With DFT-r2SCAN, we obtain for the (001) face of TaRhSi (Pnma) (10.9-Å-thick slab) a surface energy σ of 3.04 J m-2.

With rMS-RPBEl, we obtain for the (101) face of Au₂Cu₃ (I4/mmm) (9.0-Å-thick slab) (remark: doubtful: it includes the strain energy of another functional's geometry) a surface energy σ of 1.35 J m-2. Experimentally, Cu0.6Au0.4 (alloy) has a mean surface energy of 0.93 J/m² (1123 K).

With DFT-PBEsol, we obtain for the (101̄0) face of Y₃ZnGa₃Ge₂ (P6̄2m) (12.2-Å-thick slab) a surface energy σ of 1.14 J m-2.

Calculations on the (11-20) surface of RhCo3Ni2 (P3m1) (5.1 Å film) with DFT-r2SCAN yield a surface energy σ of 2.39 J m-2.

With DFT-r2SCAN, we obtain for the (112̄0) face of HgGaSbTe (R3m) (4.4-Å-thick slab) a surface energy σ of 0.25 J m-2.

With DFT-HSE06, we obtain for the (110) face of Sr₄ZnIn (P4/mmm) (11.2-Å-thick slab) (remark: doubtful: it includes the strain energy of another functional's geometry) a surface energy σ of 0.43 J m-2.

Calculations on the (100) face of ordered Mg₀.₇₅Zn₀.₂₅O (P4/nmm) (4.5-Å-thick slab) with vdW-DF3-opt2 (remark: doubtful: it includes the strain energy of another functional's geometry) yield a surface energy σ of 2.32 J m-2.

With DFT-r2SCAN, we obtain for the (001) face of FeAlGe (P4/nmm) (21.9-Å-thick slab) a surface energy σ of 1.48 J m-2.

Calculations on the (110) face of Mg₃La₄Y (P4/mmm) (10.9-Å-thick slab) with DFT-HSE06 (remark: doubtful: it includes the strain energy of another functional's geometry) yield a surface energy σ of 0.81 J m-2.

With DFT-r2SCAN, we obtain for the (110) face of Ca₃Ag₂Zn (P4/mmm) (7.7-Å-thick slab) a surface energy σ of 0.69 J m-2.

With rMS-RPBEl, we obtain for the (010) face of Ca₂MgS₃ (Immm) (13.8-Å-thick slab) (remark: doubtful: it includes the strain energy of another functional's geometry) a surface energy σ of 0.29 J m-2.

Calculations on the (101̄0) face of W₂Fe₃P (P6₃/mmc) (4.1-Å-thick slab) with DFT-PBEsol yield a surface energy σ of 3.54 J m-2.

Calculations on the (010) face of Sr₃Al₂Ge₂ (Immm) (4.8-Å-thick slab) with r2SCAN+rVV10 (remark: doubtful: it includes the strain energy of another functional's geometry) yield a surface energy σ of 0.89 J m-2.

Calculations on the (101̄0) face of Mg₂Rh (P6̄2m) (19.4-Å-thick slab) with DFT-PBEsol yield a surface energy σ of 1.27 J m-2.

Calculations on the (001) face of tetragonal CsTcO₄ (13.9-Å-thick slab) with DFT-PBEsol yield a surface energy σ of 0.11 J m-2.

With DFT-PBEsol, we obtain for the (110) surface of MoFe4 (I4/m) (4.5 Å film) a surface energy σ of 3.19 J m-2.

Calculations on the (010) surface of Ga5PAs3Sb (Imm2) (8.1 Å film) with r2SCAN+D3(BJ) (remark: doubtful: it includes the strain energy of another functional's geometry) yield a surface energy σ of 0.82 J m-2.

Calculations on the (101) face of PtPd₂Al (I4/mcm) (11.1-Å-thick slab) with DFT-r2SCAN yield a surface energy σ of 1.61 J m-2.

With WC, we obtain for the (010) face of SrLaCuTe₃ (P2₁/m) (6.6-Å-thick slab) (remark: doubtful: it includes the strain energy of another functional's geometry) a surface energy σ of 0.69 J m-2.

With optB88-vdW, we obtain for the (100) face of AuSnAs (C2) (6.7-Å-thick slab) a surface energy σ of 0.49 J m-2.

Calculations on the (100) face of Pt₈Ni (I4/mmm) (16.5-Å-thick slab) with DFT-PBEsol yield a surface energy σ of 2.40 J m-2.

With DFT-HSE06, we obtain for the (101̄0) face of ordered Sc₀.₅Ga₀.₅N (R3̄m) (3.6-Å-thick slab) a surface energy σ of 1.82 J m-2.

With r2SCAN+D3(BJ)-ATM+SOC, we obtain for the (010) face of CuHgInTe₃ (Cm) (8.9-Å-thick slab) (remark: doubtful: it includes the strain energy of another functional's geometry) a surface energy σ of 0.36 J m-2.

With DFT-HSE06, we obtain for the (001) face of Ni₃Ge₄ (C2/m) (4.7-Å-thick slab) (remark: doubtful: it includes the strain energy of another functional's geometry) a surface energy σ of 1.19 J m-2.